According to binary-encounter-Bethe (BEB) theory on Hartree-Fock orbitals with an ωB97M-V threshold, gaseous InMe(nPr) (name: methyl(propyl)indium) (remark: this method missed its lab check) has a peak total electron-impact ionisation cross-section of 15.8 Å².
According to binary-encounter-Bethe (BEB) theory on Hartree-Fock orbitals with an ωB97M-V threshold, gaseous InCl2(NSi2H6) (name: dichloro(disilylamido)indium) (remark: this method missed its lab check) has a peak total electron-impact ionisation cross-section of 18.9 Å².
At the binary-encounter-Bethe (BEB) theory on G0W0 levels//ωB97X-D3(BJ) level, gaseous TiMeCl3 (name: trichloro(methyl)titanium) (remark: not checked against measurements) shows a peak total electron-impact ionisation cross-section of 16.7 Å² and an incident electron energy at maximum ionization cross section of 71 eV.
According to binary-encounter-Bethe (BEB) theory on G0W0 levels//ωB97X-D3(BJ), gaseous SiMe2(OMe) (name: methoxodimethylsilicon) (remark: this method missed its lab check) has a peak total electron-impact ionisation cross-section of 14.7 Å².
At the binary-encounter-Bethe (BEB) theory on G0W0 levels//ωB97X-D3(BJ) level, gaseous HfCl3(OiPr) (name: trichloro(isopropoxo)hafnium) (remark: not checked against measurements) shows a peak total electron-impact ionisation cross-section of 24.1 Å² and an incident electron energy at maximum ionization cross section of 73 eV.
At the binary-encounter-Bethe (BEB) theory on Hartree-Fock orbitals with an ωB97M-V threshold level, gaseous Sn(OtBu)2 (name: bis(tert-butoxo)tin) (remark: this method missed its lab check) shows a peak total electron-impact ionisation cross-section of 27.5 Å².
At the binary-encounter-Bethe (BEB) theory on G0W0 levels//ωB97X-D3(BJ) level, gaseous PtHMe3 (name: hydridotrimethylplatinum) (remark: not checked against measurements) shows a peak total electron-impact ionisation cross-section of 18.0 Å² and an incident electron energy at maximum ionization cross section of 70 eV.
At the binary-encounter-Bethe (BEB) theory on Hartree-Fock orbitals with an ωB97M-V threshold level, gaseous BBr (name: boron monobromide) (remark: this method missed its lab check) shows a peak total electron-impact ionisation cross-section of 5.91 Å².
According to binary-encounter-Bethe (BEB) theory on G0W0 levels//ωB97X-D3(BJ), gaseous ICl3 (name: iodine trichloride) (remark: this method missed its lab check) has a peak total electron-impact ionisation cross-section of 15.6 Å².
At the binary-encounter-Bethe (BEB) theory on G0W0 levels//ωB97X-D3(BJ) level, gaseous BF3(OMe2) (name: (dimethyl ether)trifluoroboron) (remark: this method missed its lab check) shows a peak total electron-impact ionisation cross-section of 12.1 Å².
According to binary-encounter-Bethe (BEB) theory on G0W0 levels//ωB97X-D3(BJ), gaseous GaCl(AsH3) (name: (arsine)chlorogallium) (remark: this method missed its lab check) has a peak total electron-impact ionisation cross-section of 12.7 Å².
At the binary-encounter-Bethe (BEB) theory on G0W0 levels//ωB97X-D3(BJ) level, gaseous CrOF2 (name: difluorooxochromium) (remark: not checked against measurements) shows a peak total electron-impact ionisation cross-section of 7.10 Å² and an incident electron energy at maximum ionization cross section of 114 eV.
According to binary-encounter-Bethe (BEB) theory on Hartree-Fock orbitals with an ωB97M-V threshold, gaseous SbH2Et (name: ethyldihydridoantimony) (remark: this method missed its lab check) has a peak total electron-impact ionisation cross-section of 11.1 Å².
According to binary-encounter-Bethe (BEB) theory on G0W0 levels//ωB97X-D3(BJ), gaseous GaCl3(OH2) (name: aquatrichlorogallium) (remark: this method missed its lab check) has a peak total electron-impact ionisation cross-section of 14.9 Å².
According to binary-encounter-Bethe (BEB) theory on G0W0 levels//ωB97X-D3(BJ), gaseous Si(OH)2(OMe)2 (name: dihydroxydimethoxysilane) (remark: this method missed its lab check) has a peak total electron-impact ionisation cross-section of 15.9 Å².
According to binary-encounter-Bethe (BEB) theory on G0W0 levels//ωB97X-D3(BJ), gaseous MnCl(CO) (name: carbonylchloromanganese) (remark: not checked against measurements) has a peak total electron-impact ionisation cross-section of 10.3 Å² and an incident electron energy at maximum ionization cross section of 84 eV.